Q: What does LDA give for tetragonal PtPdGe2 (space group P4mm, No. 99)?
A: The density of states at the Fermi energy is 0.161 states/eV per atom and the average Fermi velocity is 9.420 10⁵ m/s.